DFT results

A Zn atom (neighbours O at 1.90, 1.93, 1.99 and 2.06 Å; nearest metal Ga at 2.71 Å; 4.25 Å from the defect) at an O vacancy (charge +1; the missing O was bonded to 2 Ga and 2 Zn; nearest metals Ga at 1.9 Å, Zn at 2.4 Å, Zn at 2.4 Å, Ga at 2.7 Å and Ga at 3.5 Å) in amorphous In-Ga-Zn-O (In:Ga:Zn = 1:3:6) was studied in LAK on r2SCAN geometries (remark: a learned potential made the glass; this form is never the stable one in HSE06), where its s-channel spin population in the atom's projector augmented-wave sphere equals 0.001 electrons, its spin-up minus spin-down p occupancy of the atom's PAW sphere equals 0.002 electrons and its d contribution to the atomic spin moment inside the PAW sphere equals 0.002 electrons.